CH3CHOH adsorbed on Ru(0001) precovered with 1.3 cod per nm², 1.59 nm² cell, cod: 1,5-cyclooctadiene by optB88-vdW//rev-vdW-DF2 (remark: the same calculation in rev-vdW-DF2 missed its lab check on clean surfaces; the clean surface's cell may differ in width) → change in adsorption energy from the clean surface (positive if weaker) 0.12 eV
Cl-precovered Mo(321) (7.2 Cl per nm²) with adsorbed MoCl$_{5}$, supercell area of 1.11 nm² by RPBE//rev-vdW-DF2 (remark: the same calculation in rev-vdW-DF2 missed its lab check on clean surfaces; the layer rearranges into a higher form than its reference, and a lower one may exist; an adsorbed state may be short-lived; it may split as it lands) → change in adsorption energy from the clean surface (positive if weaker) 5.38 eV
SiH$_{2}$I$_{2}$ adsorbed on the CO-precovered (8.6 nm⁻²), Ni/Si-terminated NiSi(111) surface, supercell area of 1.16 nm² by RPBE//rev-vdW-DF2 (remark: the same calculation in rev-vdW-DF2 missed its lab check on clean surfaces; the surface itself rearranges; it may split as it lands; an adsorbed state may be short-lived; the clean surface was searched harder than the layer; it binds differently on the clean surface) → change in adsorption energy from the clean surface (positive if weaker) 0.14 eV
HCO adsorbed on the (211) face of rhodium with an existing adlayer of 1.7 EtCp/nm², supercell area of 1.78 nm² by RPBE//rev-vdW-DF2 (remark: the same calculation in rev-vdW-DF2 missed its lab check on clean surfaces; the clean surface's cell may differ in width) → change in adsorption energy from the clean surface (positive if weaker) -0.37 eV